Task: estimate the MACE-MPA-0 (machine-learned potential) result for CsPbIClBr (Pmmm) (+4.5% shear strain between [010] and [100]).
Answer: strain energy 1.784 meV/atom and shearing stress 0.286 GPa

Task: estimate the MACE-MPA-0 (machine-learned potential) result for orthorhombic PdAg2O2 (#71) (+3.6% biaxial strain in (001), no Poisson relaxation).
Answer: strain energy 22.92 meV/atom and average in-plane stress (σ_xx + σ_yy)/2 (tensile > 0) 6.491 GPa